{"compound": "amorphous InGaZnO4 of low density (5.24 g/cm³)", "system": "O atom (bonded to 1 In and 2 Ga; 2.91 Å from the defect) at interstitial H (charge -1; as a hydroxyl; nearest metals Ga at 2.6 Å, In at 2.7 Å, In at 2.7 Å, In at 2.9 Å and Zn at 3.0 Å)", "method": "r2SCAN meta-GGA", "remark": "such values missed their lab check; a learned potential made the glass; metals trap two of the electrons, and in HSE06 such forms are almost never as stable as charge +1; includes a lasting rearrangement of the glass", "quadrupole coupling C_Q of ¹⁷O [MHz]": 5.28, "field-gradient asymmetry η": 0.23}